Computed values

an antipolar Pbca HfO2 (001) slab in vacuum (6 cation layers) (a × b × c = 10.0 × 5.2 × 5.0 Å for indexing, unterminated, 1 La_Hf and 1 H_i in a 52 Å² surface cell, dopants in the surface-most cation layer) was studied in LDA on r2SCAN+rVV10 geometries (remark: the same calculation in r2SCAN+rVV10 missed its lab check; includes a rearrangement of a face with the dopants in the middle), where its segregation energy from the film's middle (negative if favorable) equals -2.344 eV per La.

Within PBEsol on r2SCAN+rVV10 geometries, a free-standing (-111) film of 6 cation layers cut from monoclinic (P21/c) Hf0.5Zr0.5O2 (Hf and Zr in alternate planes, 2×1 cell, bare, doped with 2 La for Hf and 1 O vacancy per 88 Å² cell, dopants in the outermost cation layer) (remark: the same calculation in r2SCAN+rVV10 missed its lab check) is found to have a segregation energy from the film's middle (negative if favorable) of -1.687 eV per La.